Relaxed structures from a DFT study of these cases:
- MoO2Cl2 adsorbed on a full inhibitor layer of benzoic acid (bound by PhCOOH + OH* → C7H5O2* + H2O; 3.4 per nm²) on amorphous SiO2 with 4.1 OH per nm²
- the reaction [C7H5O2]* + MoO2Cl2 → Cl* + [C7H5O2]MoO2Cl at a full inhibitor layer of benzoic acid (bound by PhCOOH + OH* → C7H5O2* + H2O; 3.4 per nm²) on amorphous SiO2 with 4.1 OH per nm²
- the reaction O-H* + MoO2Cl2 → O-MoO2Cl* + HCl at a full inhibitor layer of benzoic acid (bound by PhCOOH + OH* → C7H5O2* + H2O; 3.4 per nm²) on amorphous SiO2 with 4.1 OH per nm²
- MoO2Cl2 adsorbed on a full inhibitor layer of benzoic acid (bound by PhCOOH + OH* → C7H5O2* + H2O; 3.4 per nm²), less one molecule per cell, on amorphous SiO2 with 4.1 OH per nm²
- the reaction O-H* + MoO2Cl2 → O-MoO2Cl* + HCl at a full inhibitor layer of benzoic acid (bound by PhCOOH + OH* → C7H5O2* + H2O; 3.4 per nm²), less one molecule per cell, on amorphous SiO2 with 4.1 OH per nm²
- the reaction [C7H5O2]* + MoO2Cl2 → Cl* + [C7H5O2]MoO2Cl at a full inhibitor layer of benzoic acid (bound by PhCOOH + OH* → C7H5O2* + H2O; 3.4 per nm²), less one molecule per cell, on amorphous SiO2 with 4.1 OH per nm²

They can include metastable forms and reference structures, such as a clean host or a free molecule. Learned potentials proposed many of the starting structures, and made any amorphous part.

A slab (C28H28O64Si29), relaxed in r2SCAN+rVV10 with the first 34 atoms held:
149
Lattice="12.0481 0 0 -0.1842 12.0409 0 0 0 30" pbc="T T F"
H 6.495 8.504 6
H 1.397 2.37 6.221
H 5.891 4.253 6.189
H 11.44 11.547 6.235
O 0.269 11.591 6.618
O 0.771 2.226 6.933
O 8.161 3.645 7.092
H 10.633 4.226 7.212
Si 6.606 3.958 7.436
Si 6.571 8.685 7.449
Si 0.771 0.764 7.654
O 7.192 10.182 7.744
H 2.94 4.14 7.884
Si 9.444 3.98 8.027
O 5.941 2.668 8.148
O 7.549 7.546 8.092
O 5.076 8.57 8.086
O 2.237 0.405 8.21
O 6.488 5.182 8.481
O 9.145 0.083 8.704
O 11.695 0.874 8.784
O 9.067 5.368 8.81
O 3.884 10.753 8.875
O 9.703 2.679 8.951
Si 7.654 6.183 8.968
Si 7.948 10.878 9.001
Si 3.326 0.06 9.346
Si 10.2 1.178 9.301
Si 4.285 9.267 9.312
O 8.806 9.659 9.647
O 2.968 8.441 9.835
O 6.863 11.426 10.101
O 5.329 9.28 10.562
O 2.308 11.819 10.685
Si 3.011 4.299 9.331
O 2.989 5.892 9.482
O 4.467 1.166 9.658
Si 5.357 2.517 9.663
O 4.386 3.755 9.984
O 1.809 3.571 10.14
O 7.303 6.468 10.512
Si 2.843 7.027 10.593
O 6.527 2.606 10.795
O 10.355 1.113 10.901
Si 9.196 9.483 11.217
O 1.414 6.792 11.33
O 11.739 3.306 11.548
O 10.669 10.037 11.507
O 4.137 7.039 11.585
O 9.029 3.195 11.738
Si 1.311 3.32 11.664
O 9.013 7.972 11.73
Si 7.104 11.499 11.704
Si 10.45 2.4 11.893
Si 7.67 7.082 11.949
Si 4.978 8.399 11.924
Si 7.608 2.441 11.988
Si 2.019 0.29 12.141
O 7.972 0.865 12.061
O 8.163 10.356 12.107
O 1.953 1.922 12.219
O 0.339 11.807 12.399
O 6.418 7.959 12.523
O 1.75 4.569 12.627
O 5.86 11.333 12.722
Si 1.227 6.105 12.804
Si 11.409 10.611 12.824
O 4.008 9.26 12.884
O 8.014 5.925 13.005
O 2.791 11.633 13.247
O 10.703 1.862 13.38
O 11.77 6.061 13.44
O 0.194 9.346 13.38
O 7.098 2.775 13.49
O 1.966 7.225 13.738
O 10.339 11.277 13.879
Si 3.389 10.3 13.965
H 7.942 10.217 14.311
Si 1.159 8.499 14.377
Si 5.974 11.293 14.374
Si 10.31 0.751 14.466
Si 8.529 5.795 14.522
O 9.105 4.3 14.698
O 5.552 5.223 14.725
Si 7.396 1.903 14.83
O 9.713 6.871 14.844
O 6.268 0.762 14.922
O 8.809 1.113 14.938
Si 11.284 6.544 14.924
O 2.269 9.554 14.878
O 7.175 10.344 14.878
O 4.58 10.733 14.95
H 1.516 1.901 15.112
O 0.125 7.811 15.433
H 3.912 2.369 15.48
C 6.015 6.061 15.458
H 9.434 4.009 15.568
O 7.359 6.258 15.583
O 11.39 1.004 15.666
O 1.469 4.802 15.672
C 2.048 1.403 15.912
H 3.422 5.893 15.873
C 3.392 1.673 16.13
O 11.408 5.4 16.119
O 7.071 2.825 16.163
C 5.228 6.95 16.335
C 3.86 6.698 16.449
C 12.019 0.114 16.479
C 0.547 4.842 16.457
C 1.381 0.484 16.726
H 6.871 8.194 16.946
O 11.282 11.182 16.924
C 5.815 7.991 17.057
C 4.061 1.054 17.18
O 9.053 3.19 17.157
C 7.838 3.26 17.172
H 5.195 3.968 17.24
H 5.11 1.266 17.344
C 3.087 7.465 17.305
H 2.025 7.267 17.402
H 2.62 3.692 17.6
C 0.593 4.325 17.836
C 1.877 11.894 17.769
C 5.03 8.767 17.898
C 3.393 0.152 18.003
C 3.672 8.5 18.03
C 5.726 4.208 18.153
C 1.782 3.745 18.28
C 7.077 3.877 18.276
H 10.63 4.873 18.346
H 5.481 9.584 18.447
H 1.339 11.18 18.38
C 11.546 4.419 18.697
H 3.062 9.104 18.69
H 3.739 11.713 18.817
H 4.057 5.187 19.073
C 5.091 4.888 19.183
C 7.773 4.201 19.443
H 8.817 3.926 19.513
C 1.869 3.232 19.564
H 2.791 2.771 19.897
C 11.642 3.912 19.984
C 5.788 5.211 20.341
C 0.771 3.309 20.414
C 7.128 4.857 20.476
H 10.798 3.983 20.659
H 5.288 5.751 21.136
H 0.832 2.902 21.416
H 7.668 5.106 21.381

A slab (C28H28O64Si29), relaxed in r2SCAN+rVV10 with the first 34 atoms held:
149
Lattice="12.0481 0 0 -0.1842 12.0409 0 0 0 30" pbc="T T F"
H 6.495 8.504 6
H 1.397 2.37 6.221
H 5.891 4.253 6.189
H 11.44 11.547 6.235
O 0.269 11.591 6.618
O 0.771 2.226 6.933
O 8.161 3.645 7.092
H 10.633 4.226 7.212
Si 6.606 3.958 7.436
Si 6.571 8.685 7.449
Si 0.771 0.764 7.654
O 7.192 10.182 7.744
H 2.94 4.14 7.884
Si 9.444 3.98 8.027
O 5.941 2.668 8.148
O 7.549 7.546 8.092
O 5.076 8.57 8.086
O 2.237 0.405 8.21
O 6.488 5.182 8.481
O 9.145 0.083 8.704
O 11.695 0.874 8.784
O 9.067 5.368 8.81
O 3.884 10.753 8.875
O 9.703 2.679 8.951
Si 7.654 6.183 8.968
Si 7.948 10.878 9.001
Si 3.326 0.06 9.346
Si 10.2 1.178 9.301
Si 4.285 9.267 9.312
O 8.806 9.659 9.647
O 2.968 8.441 9.835
O 6.863 11.426 10.101
O 5.329 9.28 10.562
O 2.308 11.819 10.685
Si 3.01 4.298 9.329
O 2.989 5.892 9.479
O 4.466 1.166 9.659
Si 5.356 2.517 9.662
O 4.385 3.755 9.984
O 1.807 3.567 10.136
O 7.306 6.466 10.514
Si 2.843 7.026 10.59
O 6.525 2.607 10.794
O 10.353 1.114 10.901
Si 9.195 9.485 11.218
O 1.413 6.79 11.325
O 11.737 3.306 11.547
O 10.666 10.042 11.514
O 4.137 7.037 11.583
O 9.026 3.197 11.737
Si 1.31 3.319 11.661
O 9.012 7.974 11.731
Si 7.103 11.5 11.704
Si 10.447 2.403 11.891
Si 4.977 8.397 11.923
Si 7.605 2.443 11.988
Si 7.671 7.082 11.951
Si 2.018 0.289 12.14
O 7.969 0.867 12.062
O 8.163 10.359 12.108
O 1.951 1.921 12.219
O 0.34 11.805 12.402
O 6.417 7.957 12.523
O 1.752 4.569 12.619
O 5.859 11.332 12.722
Si 1.228 6.104 12.799
Si 11.407 10.614 12.831
O 4.005 9.26 12.88
O 8.019 5.929 13.011
O 2.793 11.635 13.248
O 10.696 1.866 13.379
O 11.77 6.061 13.431
O 0.186 9.345 13.389
O 7.093 2.777 13.489
O 1.967 7.229 13.728
O 10.341 11.283 13.892
Si 3.389 10.298 13.962
H 7.963 10.253 14.347
Si 1.159 8.496 14.375
Si 5.972 11.292 14.373
Si 10.304 0.761 14.47
Si 8.528 5.801 14.529
O 9.085 4.299 14.715
O 5.57 5.224 14.745
Si 7.387 1.905 14.829
O 6.259 0.763 14.919
O 8.799 1.113 14.935
Si 11.294 6.532 14.922
O 9.724 6.862 14.855
O 2.267 9.554 14.875
O 7.17 10.344 14.885
O 4.581 10.725 14.948
H 1.522 1.854 15.134
O 0.133 7.8 15.434
H 3.934 2.231 15.481
C 6.023 6.077 15.466
H 9.429 4.015 15.579
O 1.49 4.824 15.598
O 7.363 6.291 15.585
O 11.383 1.03 15.665
C 2.036 1.353 15.945
H 3.428 5.905 15.86
O 11.43 5.373 16.105
C 3.39 1.573 16.15
O 7.056 2.821 16.166
C 5.227 6.968 16.334
C 0.582 4.819 16.402
C 3.859 6.71 16.439
C 11.959 0.164 16.542
C 1.335 0.481 16.781
H 6.862 8.217 16.954
O 11.169 11.29 17.037
C 5.806 8.011 17.058
C 4.04 0.951 17.21
C 7.821 3.246 17.18
O 9.035 3.162 17.171
H 5.189 3.973 17.234
C 3.078 7.475 17.29
H 5.101 1.115 17.36
H 2.016 7.274 17.38
H 2.735 3.782 17.495
C 0.667 4.249 17.757
C 1.808 11.893 17.84
C 5.012 8.785 17.892
C 3.655 8.513 18.017
C 3.337 0.101 18.06
C 5.717 4.217 18.148
C 1.896 3.738 18.176
C 7.063 3.872 18.28
H 10.669 4.616 18.282
H 5.456 9.608 18.441
H 1.243 11.22 18.473
C 11.616 4.22 18.616
H 3.038 9.118 18.671
H 3.665 11.662 18.887
H 4.054 5.224 19.049
C 5.084 4.913 19.168
C 2.023 3.177 19.435
C 7.756 4.198 19.448
H 8.798 3.916 19.528
H 2.977 2.774 19.751
C 11.748 3.656 19.877
C 0.922 3.13 20.284
C 5.777 5.236 20.328
H 10.898 3.621 20.547
C 7.112 4.868 20.474
H 5.278 5.787 21.116
H 1.016 2.684 21.267
H 7.65 5.119 21.38

A slab (C28Cl2H28MoO66Si29), relaxed in r2SCAN+rVV10 with the first 34 atoms held:
154
Lattice="12.0481 0 0 -0.1842 12.0409 0 0 0 27.5" pbc="T T F"
H 6.495 8.504 6
H 1.397 2.37 6.221
H 5.891 4.253 6.189
H 11.44 11.547 6.235
O 0.269 11.591 6.618
O 0.771 2.226 6.933
O 8.161 3.645 7.092
H 10.633 4.226 7.212
Si 6.606 3.958 7.436
Si 6.571 8.685 7.449
Si 0.771 0.764 7.654
O 7.192 10.182 7.743
H 2.94 4.14 7.884
Si 9.444 3.98 8.027
O 5.941 2.668 8.148
O 7.549 7.546 8.092
O 5.076 8.57 8.086
O 2.237 0.405 8.21
O 6.488 5.182 8.481
O 9.145 0.083 8.704
O 11.695 0.874 8.784
O 9.067 5.368 8.81
O 3.884 10.753 8.875
O 9.703 2.679 8.951
Si 7.654 6.183 8.968
Si 7.948 10.878 9
Si 3.326 0.06 9.347
Si 10.2 1.178 9.301
Si 4.285 9.267 9.312
O 8.806 9.659 9.647
O 2.968 8.441 9.835
O 6.863 11.426 10.101
O 5.329 9.28 10.562
O 2.308 11.819 10.685
Si 3.002 4.299 9.325
O 3.005 5.893 9.47
Si 5.346 2.522 9.649
O 4.469 1.163 9.663
O 4.366 3.746 9.986
O 1.789 3.57 10.117
O 7.317 6.47 10.515
Si 2.855 7.024 10.584
O 6.551 2.655 10.725
O 10.345 1.109 10.909
Si 9.238 9.488 11.2
O 1.414 6.786 11.295
O 10.729 10.016 11.463
Si 1.319 3.317 11.649
O 11.745 3.293 11.562
O 4.145 7.041 11.581
O 9.043 3.196 11.739
O 9.041 7.98 11.721
Si 7.133 11.485 11.724
Si 10.456 2.395 11.906
Si 7.59 2.491 11.94
Si 7.698 7.094 11.944
Si 4.996 8.393 11.925
Si 2.018 0.292 12.139
O 7.892 0.907 12.056
O 8.253 10.402 12.078
O 1.967 1.923 12.205
O 0.337 11.819 12.41
O 6.446 7.97 12.514
O 1.766 4.576 12.587
Si 1.231 6.106 12.771
Si 11.384 10.632 12.806
O 5.996 11.202 12.848
O 4.031 9.259 12.887
O 8.077 5.94 12.992
O 2.788 11.63 13.248
O 10.72 1.858 13.406
O 7.01 2.926 13.39
O 11.764 6.06 13.391
O 0.136 9.386 13.449
O 1.947 7.26 13.681
O 10.255 11.295 13.796
Si 3.399 10.294 13.955
Si 10.128 0.743 14.39
O 5.532 5.643 14.441
Si 1.142 8.504 14.365
Si 8.574 5.684 14.489
Si 5.96 11.392 14.487
O 9.227 4.222 14.585
Si 7.236 2.027 14.721
O 6.051 0.943 14.77
O 8.627 1.191 14.756
Si 11.342 6.472 14.91
O 9.747 6.779 14.898
O 2.278 9.533 14.86
O 4.556 10.756 14.967
O 1.594 4.935 15.35
O 0.136 7.77 15.429
O 7.165 10.747 15.365
H 9.394 3.844 15.478
C 6.056 6 15.462
O 7.424 6.001 15.621
H 3.467 6.357 15.638
O 11.048 0.784 15.773
H 1.31 0.165 16.006
O 11.544 5.271 16.04
H 9.146 8.009 16.013
O 7.015 2.973 16.053
C 0.716 4.687 16.148
C 3.953 6.599 16.573
H 2.864 3.277 16.686
C 5.342 6.476 16.663
C 10.598 11.96 16.759
C 1.009 11.65 16.928
O 9.033 3.188 17.004
O 9.447 11.602 16.985
C 7.816 3.202 17.104
H 3.104 11.221 17.138
Cl 8.973 8.597 17.171
C 0.871 3.773 17.288
Mo 7.212 10.904 17.32
C 2.092 3.107 17.428
O 6.963 0.478 17.522
C 11.781 11.467 17.469
H 5.142 3.163 17.6
H 2.147 7.111 17.608
O 5.782 10.077 17.617
C 2.115 11.11 17.566
C 3.225 7.011 17.677
H 7.072 6.687 17.92
C 5.997 6.781 17.856
H 10.952 4.076 18.082
C 11.897 3.572 18.216
C 7.116 3.533 18.352
C 2.284 2.245 18.494
C 5.726 3.473 18.457
H 3.222 1.713 18.6
C 11.617 10.747 18.657
C 1.953 10.415 18.758
C 3.881 7.302 18.871
C 5.264 7.197 18.957
H 10.621 10.606 19.056
C 0.049 2.706 19.281
H 8.96 3.975 19.346
H 2.826 10.004 19.252
C 0.682 10.237 19.304
C 1.265 2.047 19.423
C 7.883 3.935 19.448
Cl 8.094 10.48 19.475
C 5.112 3.823 19.65
H 4.032 3.799 19.726
H 3.309 7.615 19.737
H 5.774 7.44 19.881
H 11.301 2.536 19.996
H 1.416 1.359 20.247
H 0.56 9.689 20.231
C 7.266 4.277 20.639
C 5.879 4.222 20.738
H 7.861 4.591 21.487
H 5.392 4.5 21.666

A slab (C28ClH27MoO66Si29), relaxed in r2SCAN+rVV10 with the first 34 atoms held:
152
Lattice="12.0481 0 0 -0.1842 12.0409 0 0 0 27.5" pbc="T T F"
H 6.495 8.504 6
H 1.397 2.37 6.221
H 5.891 4.253 6.189
H 11.44 11.547 6.235
O 0.269 11.591 6.618
O 0.771 2.226 6.933
O 8.161 3.645 7.092
H 10.633 4.226 7.212
Si 6.606 3.958 7.436
Si 6.571 8.685 7.449
Si 0.771 0.764 7.654
O 7.192 10.182 7.743
H 2.94 4.14 7.884
Si 9.444 3.98 8.027
O 5.941 2.668 8.148
O 7.549 7.546 8.092
O 5.076 8.57 8.086
O 2.237 0.405 8.21
O 6.488 5.182 8.481
O 9.145 0.083 8.704
O 11.695 0.874 8.784
O 9.067 5.368 8.81
O 3.884 10.753 8.875
O 9.703 2.679 8.951
Si 7.654 6.183 8.968
Si 7.948 10.878 9
Si 3.326 0.06 9.347
Si 10.2 1.178 9.301
Si 4.285 9.267 9.312
O 8.806 9.659 9.647
O 2.968 8.441 9.835
O 6.863 11.426 10.101
O 5.329 9.28 10.562
O 2.308 11.819 10.685
Si 2.999 4.3 9.328
O 2.984 5.892 9.482
O 4.467 1.165 9.663
Si 5.346 2.523 9.652
O 4.37 3.752 9.983
O 1.793 3.564 10.125
O 7.317 6.463 10.518
Si 2.843 7.028 10.592
O 6.538 2.641 10.749
O 10.344 1.114 10.907
Si 9.233 9.478 11.199
O 1.408 6.798 11.319
O 10.729 10.001 11.443
O 11.739 3.3 11.558
O 4.14 7.039 11.582
O 9.033 3.199 11.743
Si 1.313 3.321 11.656
O 9.037 7.972 11.718
Si 7.142 11.486 11.715
Si 10.45 2.401 11.902
Si 4.992 8.391 11.922
Si 7.59 2.478 11.956
Si 7.695 7.088 11.952
Si 2.021 0.295 12.138
O 7.917 0.897 12.06
O 8.24 10.387 12.08
O 1.961 1.925 12.213
O 0.343 11.812 12.393
O 6.439 7.969 12.515
O 1.751 4.579 12.6
Si 1.221 6.11 12.793
Si 11.397 10.617 12.778
O 5.974 11.236 12.818
O 4.024 9.262 12.879
O 8.068 5.949 13.015
O 2.793 11.637 13.252
O 10.71 1.864 13.4
O 7.02 2.874 13.423
O 11.763 6.074 13.43
O 0.16 9.378 13.423
O 1.955 7.25 13.709
O 10.258 11.288 13.746
Si 3.392 10.291 13.952
Si 10.16 0.721 14.375
Si 1.146 8.505 14.37
O 5.517 5.57 14.455
Si 8.575 5.724 14.519
Si 5.954 11.376 14.451
O 9.19 4.236 14.611
O 8.666 1.153 14.799
Si 7.28 1.996 14.76
O 6.102 0.898 14.854
Si 11.316 6.513 14.942
O 9.735 6.799 14.934
O 2.279 9.538 14.867
O 4.569 10.735 14.955
O 7.194 10.666 15.251
O 1.577 4.893 15.412
O 0.136 7.802 15.444
H 9.413 3.885 15.497
C 6.038 5.982 15.459
O 7.394 6.017 15.629
H 3.429 6.277 15.645
O 11.133 0.753 15.724
H 1.463 0.682 16.019
O 7.038 2.913 16.108
O 11.538 5.328 16.091
C 0.692 4.724 16.224
C 10.875 11.724 16.525
C 5.312 6.501 16.637
C 3.92 6.578 16.56
O 9.842 11.071 16.613
C 1.287 11.96 16.787
H 2.844 3.388 16.924
O 9.053 3.197 17.049
H 3.42 11.967 17.02
C 7.839 3.201 17.143
Mo 7.457 10.706 17.141
C 0.085 11.374 17.191
C 0.821 3.868 17.417
C 2.481 11.544 17.355
C 2.043 3.23 17.637
H 5.151 3.294 17.588
H 2.114 7.094 17.593
O 5.897 10.335 17.645
O 7.842 0.237 17.716
C 3.195 7.026 17.652
C 5.973 6.887 17.802
H 7.05 6.822 17.853
H 10.869 4.173 18.117
C 0.082 10.381 18.176
C 11.812 3.684 18.308
C 2.478 10.562 18.336
C 7.126 3.579 18.375
Cl 8.557 9.103 18.377
C 5.733 3.589 18.451
H 11.189 9.927 18.461
C 2.2 2.406 18.739
C 3.857 7.403 18.818
C 1.277 9.99 18.754
H 3.421 10.228 18.753
H 3.14 1.896 18.905
C 5.244 7.344 18.889
C 11.971 2.845 19.401
H 8.967 3.962 19.397
C 7.888 3.974 19.477
H 1.276 9.223 19.519
C 1.139 2.207 19.618
C 5.111 4.006 19.619
H 4.031 4.048 19.668
H 3.289 7.749 19.675
H 5.76 7.649 19.791
H 11.143 2.679 20.079
H 1.26 1.542 20.465
C 7.263 4.378 20.644
C 5.874 4.396 20.713
H 7.855 4.687 21.497
H 5.382 4.727 21.62

A slab (C28H28O64Si29), relaxed in r2SCAN+rVV10 with the first 34 atoms held:
149
Lattice="12.0481 0 0 -0.1842 12.0409 0 0 0 30" pbc="T T F"
H 6.495 8.504 6
H 1.397 2.37 6.221
H 5.891 4.253 6.189
H 11.44 11.547 6.236
O 0.269 11.591 6.618
O 0.771 2.226 6.933
O 8.161 3.645 7.092
H 10.633 4.226 7.212
Si 6.606 3.958 7.436
Si 6.571 8.685 7.449
Si 0.771 0.764 7.654
O 7.192 10.182 7.744
H 2.94 4.14 7.884
Si 9.444 3.98 8.027
O 5.941 2.668 8.148
O 7.549 7.546 8.092
O 5.076 8.57 8.086
O 2.237 0.405 8.21
O 6.488 5.182 8.481
O 9.145 0.083 8.704
O 11.695 0.874 8.784
O 9.067 5.368 8.81
O 3.884 10.753 8.875
O 9.703 2.679 8.951
Si 7.654 6.183 8.968
Si 7.948 10.878 9.001
Si 3.326 0.06 9.346
Si 10.2 1.178 9.301
Si 4.285 9.267 9.312
O 8.806 9.659 9.647
O 2.968 8.441 9.835
O 6.863 11.426 10.101
O 5.329 9.28 10.562
O 2.308 11.819 10.685
Si 3.014 4.294 9.332
O 3.006 5.89 9.469
O 4.471 1.163 9.655
Si 5.359 2.513 9.659
O 4.387 3.748 9.988
O 1.809 3.585 10.154
O 7.299 6.459 10.514
Si 2.853 7.023 10.578
O 6.546 2.605 10.77
O 10.347 1.109 10.904
Si 9.179 9.478 11.224
O 1.412 6.791 11.295
O 10.642 10.033 11.538
O 11.738 3.294 11.556
O 4.136 7.034 11.58
Si 1.311 3.31 11.674
O 9.002 7.963 11.734
Si 7.085 11.498 11.706
O 9.037 3.18 11.772
Si 10.459 2.382 11.912
Si 4.977 8.393 11.924
Si 7.604 2.437 11.979
Si 7.665 7.069 11.952
Si 1.999 0.28 12.14
O 7.962 0.859 12.065
O 8.127 10.337 12.112
O 1.951 1.914 12.221
O 0.311 11.8 12.325
O 6.415 7.948 12.527
O 1.727 4.572 12.64
O 5.833 11.347 12.716
Si 1.2 6.11 12.758
Si 11.401 10.63 12.838
O 4.015 9.244 12.897
O 8.007 5.912 13.011
O 2.774 11.598 13.223
O 10.738 1.844 13.402
O 11.736 6.082 13.377
O 0.186 9.359 13.391
O 7.04 2.789 13.456
O 1.933 7.198 13.732
O 10.318 11.286 13.893
Si 3.369 10.285 13.963
H 7.828 10.16 14.204
Si 1.143 8.49 14.369
Si 5.932 11.321 14.369
Si 10.249 0.752 14.469
Si 8.521 5.756 14.524
O 9.101 4.263 14.704
O 5.498 5.313 14.732
Si 7.326 1.926 14.801
O 6.197 0.789 14.925
O 8.737 1.136 14.878
Si 11.293 6.509 14.89
O 9.715 6.821 14.861
O 2.277 9.506 14.88
O 7.169 10.407 14.862
O 4.547 10.745 14.954
O 0.972 0.13 15.219
O 0.104 7.794 15.422
C 6.01 6.1 15.485
H 9.356 3.976 15.603
O 7.369 6.214 15.608
O 11.056 0.981 15.893
O 11.586 5.287 15.944
H 3.415 6.058 15.967
C 0.323 0.718 16.057
O 7.016 2.867 16.109
C 5.283 7.025 16.379
C 3.903 6.857 16.512
H 2.81 0.431 16.886
H 7 8.184 16.948
H 4.928 3.482 17.048
O 1.414 4.803 17.058
C 0.313 5.284 17.068
C 5.935 8.043 17.077
C 7.644 3.394 17.158
C 0.867 1.213 17.336
O 8.859 3.434 17.257
C 3.185 7.694 17.35
H 9.81 6.296 17.368
H 2.115 7.564 17.458
C 2.215 0.972 17.612
C 5.332 3.951 17.936
C 5.207 8.888 17.902
H 11.085 2.117 18.011
C 3.834 8.712 18.042
C 6.712 3.967 18.149
C 0.075 1.918 18.244
C 11.726 5.883 18.267
C 10.419 6.374 18.258
H 5.709 9.692 18.426
H 3.421 4.575 18.648
H 3.264 9.376 18.683
C 2.766 1.432 18.796
C 4.487 4.572 18.843
H 3.814 1.258 19.008
C 7.24 4.589 19.283
C 0.635 2.371 19.431
H 8.313 4.589 19.428
H 1.452 5.586 19.422
C 0.441 5.974 19.434
C 9.889 6.96 19.399
H 8.875 7.34 19.382
C 1.976 2.13 19.706
C 5.015 5.204 19.962
H 0.026 2.924 20.136
C 6.391 5.206 20.186
H 2.413 2.494 20.629
C -0.092 6.555 20.572
C 10.655 7.052 20.555
H 4.356 5.708 20.659
H 6.798 5.697 21.061
H 10.24 7.514 21.443
H 0.505 6.628 21.473

A slab (C21ClH23O62Si29), relaxed in r2SCAN+rVV10 with the first 34 atoms held:
136
Lattice="12.0481 0 0 -0.1842 12.0409 0 0 0 27.5" pbc="T T F"
H 6.495 8.504 6
H 1.397 2.37 6.221
H 5.891 4.253 6.189
H 11.44 11.547 6.235
O 0.269 11.591 6.618
O 0.771 2.226 6.933
O 8.161 3.645 7.092
H 10.633 4.226 7.212
Si 6.606 3.958 7.436
Si 6.571 8.685 7.449
Si 0.771 0.764 7.654
O 7.192 10.182 7.743
H 2.94 4.14 7.884
Si 9.444 3.98 8.027
O 5.941 2.668 8.148
O 7.549 7.546 8.092
O 5.076 8.57 8.086
O 2.237 0.405 8.21
O 6.488 5.182 8.481
O 9.145 0.083 8.704
O 11.695 0.874 8.784
O 9.067 5.368 8.81
O 3.884 10.753 8.875
O 9.703 2.679 8.951
Si 7.654 6.183 8.968
Si 7.948 10.878 9
Si 3.326 0.06 9.347
Si 10.2 1.178 9.301
Si 4.285 9.267 9.312
O 8.806 9.659 9.647
O 2.968 8.441 9.835
O 6.863 11.426 10.101
O 5.329 9.28 10.562
O 2.308 11.819 10.685
Si 3.015 4.297 9.331
O 3.009 5.892 9.471
O 4.47 1.163 9.658
Si 5.361 2.513 9.662
O 4.387 3.748 9.987
O 1.807 3.592 10.152
O 7.299 6.468 10.512
Si 2.853 7.024 10.581
O 6.541 2.602 10.781
O 10.355 1.109 10.903
Si 9.186 9.478 11.218
O 1.414 6.794 11.302
O 10.655 10.039 11.509
O 11.738 3.298 11.556
O 4.137 7.036 11.584
Si 1.309 3.32 11.673
O 9.008 7.966 11.735
Si 7.094 11.497 11.705
O 9.037 3.181 11.764
Si 10.458 2.385 11.91
Si 4.976 8.397 11.924
Si 7.607 2.433 11.987
Si 7.665 7.075 11.952
Si 2.011 0.291 12.139
O 7.971 0.857 12.062
O 8.143 10.341 12.109
O 1.956 1.922 12.213
O 0.329 11.808 12.38
O 6.416 7.958 12.526
O 1.731 4.576 12.641
O 5.845 11.337 12.717
Si 1.205 6.115 12.767
Si 11.401 10.619 12.819
O 4 9.256 12.879
O 8.002 5.913 13.004
O 2.771 11.628 13.253
O 10.734 1.841 13.396
O 11.745 6.086 13.39
O 0.188 9.35 13.369
O 7.066 2.772 13.474
O 1.943 7.206 13.736
O 10.327 11.279 13.876
Si 3.378 10.294 13.96
H 7.846 10.133 14.196
Si 1.144 8.494 14.364
Si 5.956 11.302 14.372
Si 10.29 0.747 14.481
Si 8.523 5.762 14.517
O 9.116 4.275 14.698
O 5.507 5.285 14.74
Si 7.359 1.913 14.822
O 9.709 6.841 14.839
O 6.239 0.764 14.93
O 8.781 1.132 14.91
Si 11.286 6.522 14.898
O 2.261 9.537 14.87
O 7.185 10.373 14.854
O 4.565 10.731 14.947
O 0.101 7.812 15.418
C 6.012 6.081 15.488
H 9.341 3.99 15.609
O 7.37 6.214 15.601
O 11.571 5.314 15.962
H 3.419 6.005 15.999
Cl 11.477 0.916 16.113
O 7.031 2.846 16.124
C 5.279 7.001 16.381
C 3.902 6.819 16.526
H 6.987 8.187 16.922
H 4.923 3.359 17.089
C 0.249 5.321 17.12
C 5.925 8.037 17.06
C 7.641 3.433 17.157
O 8.852 3.536 17.239
O 1.327 4.791 17.17
H 9.742 6.355 17.326
C 3.18 7.664 17.353
H 2.113 7.523 17.472
C 5.192 8.887 17.875
C 5.311 3.88 17.954
C 3.823 8.7 18.024
C 6.692 3.983 18.141
C 10.344 6.489 18.215
C 11.648 5.996 18.27
H 5.688 9.706 18.383
H 3.378 4.418 18.689
H 3.25 9.371 18.653
C 4.446 4.478 18.859
C 7.202 4.672 19.244
C 9.802 7.144 19.312
H 8.788 7.522 19.261
H 8.275 4.738 19.37
C 0.349 6.153 19.439
H 1.359 5.763 19.463
C 4.957 5.176 19.947
C 6.333 5.268 20.143
C 11.853 6.805 20.532
C 10.555 7.304 20.469
H 4.281 5.658 20.643
H 6.725 5.812 20.994
H 10.131 7.819 21.323
H 0.39 6.929 21.435
